Calculated properties

When the (100) surface of CdHgS2 (space group P-4m2) (10.4 Å film) is calculated with PBEsol, the E$_{vac}$ − E$_{CBM}$ is 4.76 eV.
We ran PBEsol on FeCoNi4 (space group P3m1) and found that its B$_0$ is 220 GPa.
We ran PBEsol on Zr$_2$TiSiO$_8$ (space group #6) and found that its formation enthalpy is -3.05 eV/atom.
When Rh$_2$PdSn (100) (space group #139) (6.1-Å-thick slab) is calculated with r2SCAN+rVV10, the DOS within ~0.2 eV of E$_F$ is 1.228 states/eV per atom.
When cesium incorporated on the potassium sublattice (Cs_K) in K2RuF2Cl4 (space group C2/m) (1/8 substitution) is calculated with PBEsol, the net spin magnetisation per cell is 8 μB and the max. atomic spin moment m$_s$ is 1.199 μB.
When IrPd (space group Fddd) is calculated with PBEsol, the B$_0$ is 298 GPa.
When EuAgCuGe2 (space group F222) is calculated with PBEsol, the DOS within ~0.4 eV of E$_F$ is 1.568 states/eV per atom, the spin polarisation of the electronic states near the Fermi level is 81.30 %, the arithmetic mean of the Voigt and Reuss shear moduli is 44.44 GPa, the isotropic Young's modulus in the Voigt–Reuss–Hill (VRH) scheme is 113.9 GPa, the max. atomic spin moment m$_s$ is 6.705 μB and the Poisson's ratio (Hill) is 0.281.
We ran HISS on Ba$_2$ZnSn (010) (space group #11) (9.6-Å-thick slab) and found that its calculated E$_{gap}$ is 0.36 eV.